Calculated properties

Cd4Se3Te(11-20) [R3m] (t_film = 8.7 Å) was studied in GGA-PBEsol, where its ionisation energy equals 5.57 eV. Ba2InSe4 [P21/m] was studied in HSE, where its calculated E_gap equals 0.00 eV.